Simulation summary

With r2SCAN, we obtain for an O atom (bonded to 3 In at 2.06 to 2.15 Å) in In-Ga-O in the amorphous phase (In:Ga at. ratio 1:2) (pristine, quenched model 5) (remark: such values missed their lab check; a learned potential made the glass) a ¹⁷O quadrupole coupling C_Q (eQV_zz/h) of 3.13 MHz and a quadrupole asymmetry parameter η of 0.52. Calculations on polar orthorhombic ZrO$_2$ (space group 29) with a cation-site Sn fraction of 6.25% ((001) layer under equibiaxial strain of +2%, one Zr$_{30}$Sn$_2$O$_{64}$ special quasi-random cell, domain-wall-free switching through Pbcm with oxygen displaced across the cation layers) with r²SCAN+rVV10 (remark: not checked against measurements) yield a polarization switching barrier of 145.1 meV per formula unit, a total energy change on polarization reversal with the dopant configuration frozen of 0.3 meV per formula unit and a spontaneous polarization P$_s$ (half the switched charge along c) of 74.1 μC/cm². With r2SCAN, we obtain for wurtzite Zn0.67Mg0.33O with Ce on 2.08% of the cation sites and compensating vacancies on 2.08% of the cation sites (stress-free, one quasi-random Zn30Mg16CeO48 cell, uniform polarization reversal through the layered hexagonal structure) (remark: not checked against measurements; probably an upper bound) a polarization switching barrier of 62.7 meV per formula unit. With r2SCAN, we obtain for an O atom (bonded to 3 Ga; 3.90 Å from the defect) at interstitial H (charge -1; as H on metal; nearest metals Ga at 1.6 Å, Ga at 1.8 Å, Ga at 3.3 Å, Ga at 3.3 Å and Ga at 3.4 Å) in am-Ga$_2$O$_3$ (remark: such values missed their lab check; a learned potential made the glass; usually not the lowest form at this charge) a ¹⁷O quadrupole coupling C_Q (eQV_zz/h) of 5.90 MHz and a quadrupole asymmetry parameter η of 0.36. Calculations on Si-site C paired with Si-site Hf (C$_\text{Si}$–Hf$_\text{Si}$) in β-Si$_3$N$_4$ [P6$_3$/m] (charge +1, spin 1/2, about C1 symmetry, nucleus: Si with 4 N at 1.73 Å, 1.73 Å from the atom with the most spin) with r²SCAN on HSE06 geometries (remark: the isotropic part lacks core polarization) yield a ²⁹Si Fermi contact term of 31.0 MHz and a ²⁹Si dipolar hyperfine coupling T (A∥ = a$_{iso}$ + 2T) of 0.49 MHz. With detailed balance with unit sticking on r²SCAN+rVV10//rev-vdW-DF2, we obtain for SiF3N(CH3)2 adsorbed on Si-terminated PtSi(011) (axes b < a < c) (remark: the same calculation in rev-vdW-DF2 missed its lab check on binding energies) a lg(k$_{des}$/s⁻¹) at T = 300 °C of 9.0. Calculations on in-plane diffusion of Ti in the Σ3 (112)/[1$\bar{1}$0] symmetric tilt GB of BCC W with RPBE (remark: the same calculation in r2SCAN missed its lab check) yield an E$_{segr}$ vs the solute in its ground-state site in bulk W (<0 = bound) of 0.14 eV. Calculations on the etch step (*Si)(*SiH)SiI2 + HI(g) → (*Si)SiI3 + *SiH2 (HI breaking the Si-Si chain bond; once the site has reacted with 1 HI) on Si(110), with one H on each top Si atom (1.25 nm² cell) with rev-vdW-DF2//r²SCAN+rVV10 (remark: not checked against measurements; other bonds change too) yield an E$_{rxn}$ (product minus isolated reactants) of -1.69 eV. With rev-vdW-DF2, we obtain for an ordered monolayer of the thiol C4H10S (R-SH → RS* + H*, R = butyl, H* on a surface anion) on bare tetragonal SrTiO3(001), SrO-ended (remark: not checked against measurements; a small difference, which magnifies errors; at one density or more, protons moved, so the layer isn't quite the equation's product) an energy change per molecule added on taking the packing density from 3.30 to 4.95 per nm² (negative if energy is released) of -1.1 eV. Calculations on an O atom (bonded to 3 Ga; 3.43 Å from the defect) at an O vacancy holding one H (charge +1; as H on metal; the missing O was bonded to 2 Ga and 1 Zn; nearest metals Ga at 1.7 Å, Ga at 2.2 Å, Zn at 2.7 Å, Ga at 2.9 Å and Ga at 3.5 Å) in amorphous InGaZnO_x (In/Ga/Zn molar ratio 1/4/1) with r2SCAN (remark: such values missed their lab check; a learned potential made the glass) yield a ¹⁷O quadrupole coupling C_Q (eQV_zz/h) of 5.04 MHz and a quadrupole asymmetry parameter η of 0.48. Calculations on a Ga atom (bonded to 4 O; 2.57 Å from the defect) at interstitial H (charge -1; as a hydroxyl; nearest metals Ga at 2.6 Å, Ga at 2.6 Å, Ga at 2.8 Å, Ga at 2.8 Å and In at 3.0 Å) in In-Ga-O in the amorphous phase (In:Ga at. ratio 1:5) with r2SCAN (remark: not checked against measurements; a learned potential made the glass; the structure isn't a minimum in HSE06; metals trap two of the electrons, and in HSE06 such forms are almost never as stable as charge +1; includes a lasting rearrangement of the glass; without the cell's charged background, about 0.2 eV higher per unit of positive charge; with the core hole its sign may differ) yield an initial-state Ga 1s core-level shift (CLS) from the mean Ga binding energy in the defect-free film of 0.03 eV and a Ga 1s BE shift (initial state only, same atom, defective minus pristine) of 0.08 eV. With HSE06, we obtain for Ga-site Sb (Sb$_\text{Ga}$) in CuAu-I ordered In$_{0.5}$Ga$_{0.5}$As (ordered alloy, ground-state structure in each charge state) (remark: not checked against measurements) a ΔE^f (q = +2, E$_F$ = E$_v$, hydrostatic, ΔV/V$_0$ = -1.5%) of 110 meV, a ΔE^f (q = +2, E$_F$ = E$_v$, hydrostatic, ΔV/V$_0$ = +1.5%) of -107 meV, a strain-induced shift in formation energy under -2% in-plane biaxial strain on (001), q = +2, E$_F$ = E$_{VBM}$ of 292 meV, a strain-induced shift in formation energy under +2% in-plane biaxial strain on (001), q = +2, E$_F$ = E$_{VBM}$ of -203 meV, a formation enthalpy change of the defect in charge state +2 with uniaxial loading along the tetragonal-cell [100] direction to -1% strain, Fermi energy at the valence-band edge of 147 meV and a formation enthalpy change of the defect in charge state +2 with uniaxial loading along the tetragonal-cell [100] direction to +1% strain, Fermi energy at the valence-band edge of 2 meV. Calculations on heavily germanium-doped InN (P63mc, 6.25% of the indium replaced, 2.0×10²¹ dopant atoms/cm³) (periodic dopants in charge state q = 0, undoped lattice parameters from r2SCAN, w/o SOC) with HSE06 on r²SCAN geometries (remark: not checked against measurements) yield a dopant-induced energy shift of the lowest-lying state split from the valence-band edge of -0.622 eV, a spectral weight of the lowest VBM-derived level of 7 %, a doping-induced shift of the second-lowest sublevel of the split valence band edge of -0.053 eV and a VBM spectral weight (second split component from the bottom) of 85 %. Calculations on a Ga atom (bonded to 5 O; 3.34 Å from the defect) at interstitial H (charge -1; as H on metal; nearest metals Zn at 1.6 Å, Ga at 1.8 Å, In at 2.8 Å, In at 3.1 Å and In at 3.3 Å) in amorphous InGaZnO_x (In/Ga/Zn molar ratio 2/1/2) with r2SCAN (remark: not checked against measurements; a learned potential made the glass; usually not the lowest form at this charge; without the cell's charged background, about 0.2 eV higher per unit of positive charge; with the core hole its sign may differ) yield an initial-state Ga 1s core-level shift (CLS) from the mean Ga binding energy in the defect-free film of -0.15 eV and a Ga 1s BE shift (initial state only, same atom, defective minus pristine) of -0.05 eV. With r²SCAN molecular dynamics, we obtain for the N knock-on in Si$_2$N$_2$O (single 17.2 eV recoil event, 200-atom sinoite supercell with a > b > c at 0 K, struck atom 3-fold coordinated by Si, momentum along [-0.17 1 -0.64], at 54° to the direction of a bonded atom, initial line of flight passing 1.4 Å from the Si atom 1.0 Å ahead) a primary knock-on atom (PKA) kinetic energy E$_k$ at a simulation time of 2.92 fs of 14.44 eV, a primary knock-on atom (PKA) kinetic energy E$_k$ at a simulation time of 3.66 fs of 13.30 eV, a primary knock-on atom (PKA) kinetic energy E$_k$ at a simulation time of 5.18 fs of 11.01 eV, a primary knock-on atom (PKA) kinetic energy E$_k$ at a simulation time of 7.68 fs of 8.05 eV, a primary knock-on atom (PKA) kinetic energy E$_k$ at a simulation time of 11.63 fs of 4.76 eV and a primary knock-on atom (PKA) kinetic energy E$_k$ at a simulation time of 18.15 fs of 2.21 eV. Calculations on Zr-site La paired with an interstitial H atom (La$_\text{Zr}$–H$_\text{i}$) in ordered Hf$_{0.5}$Zr$_{0.5}$O$_2$ [Pc] (polar orthorhombic phase, Hf and Zr in alternate (001) planes, charge -1, spin 1/2, about C1 symmetry, nucleus: Zr with 7 O at 2.08 to 2.21 Å, 3.29 Å from the atom with the most spin) with HSE06 (remark: hardly checked against measurements for such a metal; this charge is never the stable one; much of the isotropic part may be the PAW potential's error; the isotropic part is numerically unsure by about 3 MHz; the orbital term is left out, and may be large; the isotropic part lacks core polarization) yield an A(⁹¹Zr) principal value (smallest in magnitude) of 14.0 MHz, a ⁹¹Zr principal hyperfine coupling constant of intermediate magnitude of 23.2 MHz and a largest-magnitude principal value of the ⁹¹Zr hyperfine tensor of 27.7 MHz.